DFT results

We ran r2SCAN on interstitial B at the (011) twin boundary in MnP-type NiSi (1.51 solute atoms per nm²) and found that its nearest-neighbour B–Ni spacing (minimum) is 1.92 angstrom, its nearest-neighbour B–Si spacing (minimum) is 1.99 angstrom, its net atomic charge of the B solute from Bader analysis is -1.06 e and its normal expansion relative to the clean grain boundary is 0.17 angstrom.